Computed values

the gas-phase dissociative electron attachment e⁻ + GaMe2(OH2) → GaMe(OH2)⁻ (as loosely held pieces) + CH3 was studied in r2SCAN-D4//ωB97X-D3(BJ) (remark: not checked against measurements), where its thermochemical reaction threshold ΔE(0 K) equals 1.33 eV.